1. Si3N4 (amorphous, surface NH2: 4.3 nm⁻², surface NH: 4.3 nm⁻²), etch step (*N)2(*NH)SiF + H2O(g) → (*N)2SiF(OH)···*NH2 (H2O adding across the Si-N back bond (to *NH)), at the Si that starts bonded to F at 1.61, N at 1.70, N at 1.78 and N at 1.82 Å, 1.16 nm² cell: r2SCAN+rVV10 (remark: one patch of a glass that a learned potential made; one site of one small amorphous model; the surface is metastable, as it has a lower form) Si-O distance at the transition state (a bond that the reaction forms) 1.92 Å, N-H distance at the transition state (a bond that the reaction forms) 1.27 Å, scissile O–H bond length in the transition structure 1.24 Å, lower-bound value of the transition structure's imaginary frequency 1213 cm⁻¹